DFT results

Compound; Space group; System; Method; Remark; Result
monoclinic HfO2; P21/c; Al_Hf-Al_Hf complex, net spin moment: 1 μB for charge -1, 0 μB for charge -2, metastable defect configuration for charge -2; DD-r2SCAN; "one charge is never the lowest (negative U); one vibration describes it poorly; such values missed their lab check"; "mean number of phonons emitted (Huang–Rhys factor) on relaxing in charge state -1 from the charge -2 geometry 28; effective phonon energy ħΩ in charge state -1, along the -1/-2 configuration coordinate 40 meV; mean number of phonons emitted (Huang–Rhys factor) on relaxing in charge state -2 from the charge -1 geometry 39; effective phonon energy ħΩ in charge state -2, along the -1/-2 configuration coordinate 50 meV; full width at half maximum of the emission band at 0 K for electron capture at charge -1 0.50 eV"
α-quartz SiO2(10-10) with 7.6 vicinal silanols per 100 Å²; -; etch step (*O)3SiF + Cl2(g) → (*O)2SiClF + *OCl (Cl2 breaking the Si-O back bond), cell area 1.31 nm²; transition-state theory on HSE06-D3(BJ)//r2SCAN+rVV10; "r2SCAN+rVV10 missed its lab check on barriers; a lower path may exist; the reference surface relaxed to a lower form"; "log10(r/s⁻¹) for barrier crossing per vacant site from the gas at 1 Torr and 25 °C -62.9; log10(r/s⁻¹) for barrier crossing per vacant site from the gas at 1 Torr and 250 °C -34.8; log10(r/s⁻¹) for barrier crossing per vacant site from the gas at 1 Torr and 600 °C -19.7; log10 of the rate constant in s⁻¹ for passage from the adsorbed state through the TS at 25 °C -58.0; log10 of the rate constant in s⁻¹ for passage from the adsorbed state through the TS at 250 °C -28.0; log10 of the rate constant in s⁻¹ for passage from the adsorbed state through the TS at 600 °C -11.9"